{"compound": "Y-Ni-Cu-Ga compound YNi2CuGa4", "space_group": "R-3m, #166", "method": "HSEsol", "density of states within about 0.2 eV of the Fermi level [states/eV per atom]": 0.346}
{"compound": "platinum telluride (Pt3Te2)", "space_group": "R32, #155", "system": "(10-11) surface plane, 14.1 Å film", "method": "hybrid DFT (HSE06)", "density of states within about 0.2 eV of the Fermi level [states/eV per atom]": 0.322}
{"compound": "Ba6Sr8Ni", "space_group": "R-3", "system": "(0001) surface, 13.9 Å film", "method": "BEEF-vdW", "density of states within about 0.2 eV of the Fermi level [states/eV per atom]": 1.300}
{"compound": "La-Ni-Ga compound La3Ni4Ga2", "space_group": "C2/m, #12", "system": "(010) surface plane, 6.3 Å film", "method": "DFT (r2SCAN)", "density of states within about 0.2 eV of the Fermi level [states/eV per atom]": 0.786}
{"compound": "Au-Pd-Sn compound Au2Pd3Sn2", "space_group": "C2/m, #12", "method": "r2SCAN+SOC", "density of states within about 0.2 eV of the Fermi level [states/eV per atom]": 0.300}
{"compound": "Sc-Zr-Zn compound ScZr5Zn4", "space_group": "P4/mmm, #123", "system": "(110) surface plane, 9.2 Å film", "method": "DFT (r2SCAN)", "density of states within about 0.2 eV of the Fermi level [states/eV per atom]": 0.951}
{"compound": "MoAl", "space_group": "Fd-3m", "system": "(001) surface, 9.3 Å film", "method": "DFT (r2SCAN)", "remark": "doubtful", "density of states within about 0.2 eV of the Fermi level [states/eV per atom]": 0.448}
{"compound": "cubic Pu3Ga (111) surface", "system": "10.3 Å film", "method": "DFT (LDA)", "remark": "not the ground state", "density of states within about 0.2 eV of the Fermi level [states/eV per atom]": 3.683, "spin polarisation near the Fermi level [%]": 70.03}